crystal	space group	case	method	remark	result
amorphous Al₂O₃ with 7.2 OH per 100 Å² of surface	-	MoOF4 adsorbed on a full inhibitor layer of bis(dimethylamino)dimethylsilane (bound by SiMe2(NMe2)2 + H* → SiC4H12N* + C2H7N; 1.8 per nm²), cell footprint 1.11 nm², gas pressure set to 10 Pa	transition-state theory on r2SCAN+rVV10	not checked against measurements; one patch of a glass that a learned potential made; the slab has a lower form; with estimated vibrations	log10 of the equilibrium fractional coverage by the intact molecule, ignoring reactions (400 °C) -3.1
alpha-quartz SiO2	P3221	Mg on Si's site next to interstitial H, charge 0, spin 1/2, about C1 symmetry, nucleus: H with 1 O at 0.97 Å, part of the defect, 2.61 Å from the atom with the most spin	r2SCAN on HSE06 geometries	-	isotropic ¹H hyperfine coupling a 0.07 MHz; axial ¹H hyperfine coupling b (A∥ = a + 2b) 2.07 MHz; net spin on the atom (in its Voronoi cell) -0.001 electrons
H-terminated In₀.₅Ga₀.₅P(001)-(2×2)	-	reaction InCH3(g) + H* → InH(CH3)* (insertion in a surface bond) at a surface P atom, one hydrogen atom per dimer, 1.28 nm² surface cell	r2SCAN+rVV10	one random arrangement of the alloy	zero-point correction to the activation barrier (from the adsorbed state) -0.08 eV; zero-point correction to the transition-state energy (relative to the separated reactants) -0.04 eV; zero-point correction to the adsorption energy before reaction 0.04 eV; zero-point correction to the reaction energy (from the separated reactants to the product) 0.02 eV
bare Ru(0001)	-	reaction CF3C2H4SH → C3H4F3S* + H* (by S-H scission), 1.01 nm² cell, gas at 10 Pa	transition-state theory on r2SCAN+rVV10	this method missed its lab check on sticking probabilities; an upper limit; no saddle was found	log10 of the reaction probability per collision (250 °C) 0.0
hydrogen-terminated 4H-SiC(0001) surface with one H bonded to each topmost Si	-	MoO2Cl2 adsorbed, supercell area of 0.98 nm²	ωB97M-V//r2SCAN+rVV10	not checked against measurements; on the hexagonally stacked one of this polytype's two terraces	molecular adsorption energy (negative if bound) -0.36 eV
P21/c monoclinic ZrO₂ with 3.12% La and 3.12% Gd cation-site substitution and 1.56% compensating O-site vacancies	-	unstressed, disorder represented by a single Zr₃₀LaGdO₆₃ quasirandom cell	r2SCAN+rVV10	-	density 5.906 g/cm³; effective polar phonon frequency 337 cm-1
pristine Si(100) in the p(2×2) buckled-dimer reconstruction after an uptake of 6.8 F atoms nm⁻²	-	recoil ejection of F from the surface, 6.918 eV primary knock-on atom F in the topmost position, 1 F–Si bond to the slab, directed along the normal toward vacuum, 1.18 nm² cell, 0 K, one simulation	r2SCAN molecular dynamics	-	rise of the F (at 6.73 fs) 0.53 Å; rise of the F (at 14.88 fs) 1.06 Å; rise of the F (at 25.39 fs) 1.58 Å; rise of the F (at 36.53 fs) 2.01 Å; rise of the F (at 53.01 fs) 2.52 Å
gaseous HfMe4	-	name: tetramethylhafnium	r2SCAN-D4//ωB97X-D3(BJ)	not checked against measurements	vertical ionization energy 8.85 eV; adiabatic ionization energy 8.46 eV
gaseous FeF2(CO)	-	name: carbonyldifluoroiron	ωB97M-V without VV10//ωB97X-D3(BJ)	-	dipole moment 2.60 D
a-In-Zn-O (In:Zn = 2:1) containing an F_i defect	-	fluoride site at q = -1, bond lengths F–Zn 2.01 Å and F–In 2.24 Å, EF at the CBM, referenced to ½F₂	r2SCAN meta-GGA	a learned potential made the glass; not checked against measurements; one site in one model	formation energy (charge -1) -3.47 eV
aqueous cleavage of the Si-O bond of Si(OH)2-O in the ring Si(OH)2O(SiH2O)3 (a cluster model of SiO2) by water (helped by H3PO4)	-	3 additional explicit waters, etchant concentration 1 mol/L, associative mechanism, alternative to the lowest-energy path located	ωB97M-V/C-PCM//B3LYP-D4	this method missed its lab check	Gibbs energy barrier at 25 °C (largest rise from the reactants or any minimum reached first) 105.3 kJ/mol
freestanding (110)-oriented cubic Fm-3m HfO₂ thin film with a thickness of 8 cation layers	-	with 2 adsorbed H₂O per face in a 36 Å² surface unit cell	LDA on r2SCAN+rVV10 geometries	the same calculation in r2SCAN+rVV10 missed its lab check; the film left that phase as it relaxed, and what it became depends on the search; rough, as the bare film leaves this phase	energy change from the bare film (per H2O taken up, negative if favorable) -2.216 eV
In-Zn-O in the amorphous phase (In:Zn at. ratio 1:2)	-	O atom (bonded to 1 In and 3 Zn at 1.98 to 2.15 Å), non-defective cell, melt-quench realization 2	r2SCAN meta-GGA	such values missed their lab check; a learned potential made the glass	quadrupole coupling C_Q of ¹⁷O 3.10 MHz; field-gradient asymmetry η 0.36
H_i defect in amorphous In-Ga-Zn oxide, cation ratio In:Ga:Zn = 2:2:1	-	mean over 3 sites with 1 Ga + 1 Zn around the site, Fermi level at the conduction band minimum, against ½H2	HSE06 hybrid DFT	a learned potential made the glass; not checked against measurements	formation energy (charge -1, counting only the hydride at -1) 1.37 eV
AlMe2Cl adsorbed on hydroxylated hexagonal La2O3(0001), with 10.0 OH per nm²	-	non-dissociative adsorption, θ = 0.83 nm⁻²	HSE06-D3//r2SCAN+rVV10	not checked against measurements; one of several forms of this termination; the surface is metastable, as it has a lower form	adsorption energy (against half a free [AlMe2Cl]2 molecule) -2.31 eV
InGaZnO₄ (amorphous, quench rate = 270 K/ps)	-	13 O atoms (those within 4 Å of the defect) at an O vacancy (charge +2; the missing O was bonded to 2 In and 2 Zn; nearest metals Zn at 1.6 Å, Zn at 1.9 Å, In at 2.5 Å, In at 2.6 Å and Ga at 3.0 Å)	r2SCAN meta-GGA	not checked against measurements; a learned potential made the glass; includes a lasting rearrangement of the glass; without the cell's charged background, about 0.2 eV higher per unit of positive charge	mean initial-state O 1s binding-energy shift (relative to the same atoms without the defect) 0.01 eV
the gas-phase reaction Se(vinyl)2 → Se(vinyl) + vinyl	-	-	a collision-limit estimate on r2SCAN-D4//PBE0-D3(BJ)	not checked against measurements	log10 of an upper bound on the high-pressure rate constant in s⁻¹ (200 °C) -12.2; log10 of an upper bound on the high-pressure rate constant in s⁻¹ (300 °C) -6.7; log10 of an upper bound on the high-pressure rate constant in s⁻¹ (400 °C) -2.9
HF-assisted hydrolysis of the Si–O bond in the SiO₂ cluster model Si(OH)₂F-OSiH₃ in aqueous solution	-	3 extra explicit H2O, [etchant] = 1 M, associative pathway	LC-ωPBE-D3(BJ)/SMD//B3LYP-D4	this method missed its lab check; in ωB97M-V/SMD it lies below a neighboring minimum, so is no barrier from that side	Gibbs energy of the second transition state relative to the separated reactants (H transfer, 25 °C) 55.7 kJ/mol
beta-Si3N4	P63/m	interstitial Ta, charge +2, spin 3/2, about S6 symmetry, nucleus: Si with 4 N at 1.72 to 1.79 Å, 3.47 Å from the atom with the most spin, mean of 6 alike	r2SCAN on HSE06 geometries	the isotropic part lacks core polarization	isotropic ²⁹Si hyperfine coupling a -8.50 MHz; axial ²⁹Si hyperfine coupling b (A∥ = a + 2b) -0.47 MHz
HCl/TiO₂(110) (rutile, 2.6 molecules nm⁻² adsorbed on the clean surface)	-	cell area 1.15 nm²	r2SCAN+rVV10	from a provisional projection; sensitive to the slab's thickness	mean ICOHP of the intact back bonds to O before the modification (surface Ti bonded to 1 Cl of the added atoms) -4.71 eV; mean ICOHP of the intact back bonds to O after the modification (surface Ti bonded to 1 Cl of the added atoms) -3.90 eV
alpha-germanium	-	substitutional rhodium	r2SCAN meta-GGA	-	distance from the Rh atom to its nearest neighbour, Ge (charge +1) 2.40 Å; displacement of the Rh atom from the lattice site (charge +1) 0.08 Å; distance from the Rh atom to its nearest neighbour, Ge (charge 0) 2.37 Å; displacement of the Rh atom from the lattice site (charge 0) 0.05 Å; distance from the Rh atom to its nearest neighbour, Ge (charge -1) 2.32 Å; displacement of the Rh atom from the lattice site (charge -1) 0.26 Å
gaseous InCl2(NMe2)	-	name: dichloro(dimethylamido)indium	ωB97X-D3(BJ)	-	Hirshfeld charge on the In atom 0.67 e; Hirshfeld charge on each Cl atom -0.25 e; Hirshfeld charge on the dimethylamido ligand -0.16 e
OH adsorbed on the clean RuAl(110) surface	-	non-dissociative adsorption, θ = 1.00 nm⁻²	RPBE	the same calculation in r2SCAN+rVV10 missed its lab check	adsorption energy (negative if bound) -3.18 eV
amorphous In-Ga-Zn-O (In:Ga:Zn = 1:1:4)	-	Zn atom (bonded to 4 O; 2.27 Å from the defect) at an O vacancy (charge +2; the missing O was bonded to 1 In, 1 Ga and 1 Zn; nearest metals Ga at 1.9 Å, In at 2.1 Å, Zn at 2.3 Å, Zn at 3.2 Å and Zn at 3.3 Å)	r2SCAN meta-GGA	such values missed their lab check; a learned potential made the glass; includes a lasting rearrangement of the glass	quadrupole coupling C_Q of ⁶⁷Zn 17.3 MHz; field-gradient asymmetry η 0.60